DFT results

According to HSE06 on r²SCAN geometries, a Zn atom (bonded to 4 O at 1.89 to 2.02 Å) in low-density a-InGaZnO4 (ρ = 5.24 g/cm³) (defect-free, quenched sample 4) (remark: such values missed their lab check; a learned potential made the glass; the sign means little, as η is near 1) has an electric quadrupole interaction constant C_Q(⁶⁷Zn) of 20.3 MHz. According to r²SCAN, a Zn atom (bonded to 4 O; 3.66 Å from the defect) at an O vacancy holding two H (charge 0; as two H on metals; the missing O was bonded to 3 In and 1 Zn; nearest metals In at 2.1 Å, Zn at 2.1 Å, In at 2.2 Å, In at 2.6 Å and Zn at 2.9 Å) in In-Zn-O in the amorphous phase (In:Zn at. ratio 1:3) (remark: such values missed their lab check; a learned potential made the glass) has an electric quadrupole interaction constant C_Q(⁶⁷Zn) of -24.4 MHz and a quadrupolar asymmetry of 0.57. According to r²SCAN with semicore states, a Zn atom (bonded to 4 O at 1.91 to 2.09 Å) in amorphous indium gallium zinc oxide with an atomic ratio of In:Ga:Zn = 4:2:3 (defect-free, quenched sample 6) (remark: such values missed their lab check; a learned potential made the glass) has an electric quadrupole interaction constant C_Q(⁶⁷Zn) of -22.5 MHz. At the LAK on r²SCAN geometries level, a Zn atom (bonded to 4 O; 3.47 Å from the defect) at an O vacancy (charge 0; the missing O was bonded to 1 In, 1 Ga and 2 Zn; nearest metals Ga at 1.6 Å, Zn at 1.7 Å, In at 2.4 Å, Zn at 2.6 Å and Zn at 3.3 Å) in amorphous indium gallium zinc oxide with an atomic ratio of In:Ga:Zn = 1:1:4 (remark: such values missed their lab check; a learned potential made the glass) shows an electric quadrupole interaction constant C_Q(⁶⁷Zn) of 20.9 MHz. At the r²SCAN level, a Zn atom (bonded to 4 O and 1 H; to 4 O without the defect; 2.06 Å from the defect) at interstitial H (charge -1; as H on metal; nearest metals Ga at 1.6 Å, Zn at 2.0 Å, Zn at 2.1 Å, Zn at 3.2 Å and Zn at 3.3 Å) in amorphous indium gallium zinc oxide with an atomic ratio of In:Ga:Zn = 1:3:6 (remark: such values missed their lab check; a learned potential made the glass; usually not the lowest form at this charge) shows an electric quadrupole interaction constant C_Q(⁶⁷Zn) of -11.6 MHz and a quadrupolar asymmetry of 0.58. At the r²SCAN level, a Zn atom (bonded to 4 O; 3.98 Å from the defect) at an O vacancy holding one H (charge +1; as H on metal; the missing O was bonded to 1 In, 1 Ga and 2 Zn; nearest metals Zn at 2.0 Å, Zn at 2.0 Å, Ga at 2.2 Å, In at 2.9 Å and Zn at 3.1 Å) in amorphous indium gallium zinc oxide with an atomic ratio of In:Ga:Zn = 2:1:2 (remark: such values missed their lab check; a learned potential made the glass; includes a lasting rearrangement of the glass) shows an electric quadrupole interaction constant C_Q(⁶⁷Zn) of -16.5 MHz and a quadrupolar asymmetry of 0.22. According to LAK on r²SCAN geometries, a Zn atom (bonded to 5 O; to 4 O without the defect; 3.98 Å from the defect) at an O vacancy (charge +2; the missing O was bonded to 2 In and 1 Zn; nearest metals In at 2.2 Å, In at 2.5 Å, Zn at 2.7 Å, Ga at 3.4 Å and Ga at 3.5 Å) in amorphous indium gallium zinc oxide with an atomic ratio of In:Ga:Zn = 1:3:2 (remark: such values missed their lab check; a learned potential made the glass; includes a lasting rearrangement of the glass) has an electric quadrupole interaction constant C_Q(⁶⁷Zn) of -19.3 MHz. According to r²SCAN, a Zn atom (bonded to 5 O; 3.87 Å from the defect) at interstitial H (charge -1; as a hydroxyl; nearest metals Zn at 2.3 Å, Zn at 2.3 Å, Ga at 2.5 Å, Ga at 2.8 Å and In at 3.0 Å) in amorphous indium gallium zinc oxide with an atomic ratio of In:Ga:Zn = 1:1:2 (remark: such values missed their lab check; a learned potential made the glass; metals trap two of the electrons, and in HSE06 such forms are almost never as stable as charge +1; the sign means little, as η is near 1) has an electric quadrupole interaction constant C_Q(⁶⁷Zn) of 17.0 MHz and a quadrupolar asymmetry of 0.91.